First-principles data

Crystal & Space group & Case & Theory & Result \\
\hline
Ga$_6$N$_5$P & P3m1, #156 & under biaxial strain of +1% in the (0001) plane & PBEsol & unit-cell parameter a 3.306 Å; lattice parameter c 16.21 Å; calculated density 5.620 g/cm^3; average nearest-neighbor distance ⟨d$_{NN}$⟩ 1.981 Å; distance from gallium to the closest atom in its first coordination shell 1.942 Å; first-shell Ga bond distance (max.) 1.999 Å \\
PbSi$_4$Ge$_5$ & R3m, #160 & - & PET-OMat-S (machine-learned potential) & lowest Γ-point phonon frequency excluding acoustic modes (imaginary reported as negative) 30.48 cm^-1 \\
Ge$_3$Si$_5$ & Pmm2, #25 & under biaxial strain of +1% in the (001) plane & PBEsol & unit-cell parameter a 3.950 Å; unit-cell edge length b 3.954 Å; lattice parameter c 10.94 Å; calculated density 3.482 g/cm^3; average nearest-neighbor distance ⟨d$_{NN}$⟩ 2.393 Å; distance from silicon to the closest atom in its first coordination shell 2.377 Å \\
GaAlN$_2$ & P3m1, #156 & under biaxial strain of +1% in the (0001) plane & PBEsol & hole effective mass (harmonic mean over directions) 0.547 mₑ; ΔE vs. the undeformed cell 2.879 meV atom⁻¹; mean in-plane stress (negative in compression) 4.296 GPa \\
ScBiAl$_2$O$_6$ & R3, #146 & - & PBE & mean atomic volume 10.8 Å3/atom \\
Co$_3$Pd & Imm2, #44 & under biaxial strain of -1.2% in the (010) plane & PBEsol & magnetic moment 1.36 μ_B/atom \\
SnP$_2$ & Pa-3, #205 & - & MACE-MPA-0 (machine-learned potential) & bulk modulus 57 GPa \\
Pd$_2$Ni$_3$ & C2/m, #12 & in the ferromagnetic phase & PW91 & density of states within about 0.4 eV of the Fermi energy 1.497 states/eV per atom; spin polarization near E$_F$ -64.69 %; largest atomic spin magnetic moment 0.810 Bohr magnetons \\